Calculated properties

With DFT (PBE), we obtain for a (110) slab of rocksalt HfC (4.9 Å thick) a theoretical band gap of 0.00 eV. With DFT (PBEsol), we obtain for WV2RuO10 (space group Pmn2_1, No. 31) a theoretical band gap of 0.00 eV.